{"formula": "La/Ta-codoped Hf₀.₅Zr₀.₅O₂ in the antipolar Pbca phase, 6.25 cation% La and 6.25 cation% Ta", "case": "in-plane lattice fixed to the polar phase's (001) plane at +2% biaxial strain, most stable orientation of this phase, one Hf₁₄Zr₁₄La₂Ta₂O₆₄ special quasirandom structure", "xc": "r²SCAN+rVV10", "average effective coordination number of Ta": 6.7, "mean bond length around Ta [Å]": 2.063, "average effective coordination number of O": 3.3, "mean bond length around O [Å]": 2.153}
{"formula": "perovskite polymorph of KTaO₃", "case": "(111) film at 0% biaxial strain, space group Pm-3m", "xc": "r²SCAN+rVV10", "remark": "not checked against measurements", "effective CN of Ta atoms": 6, "largest tantalum shift from the ideal position [Å]": 0.00, "largest oxygen shift from the ideal position [Å]": 0.00}